Calculations on BeB4ON4 (R3m) with r²SCAN yield a calculated E_g of 4.64 eV.
With GW (G₀W₀@r2SCAN), we obtain for GeHCl3 (Pnma) (start: r²SCAN) a calculated E_g of 8.19 eV.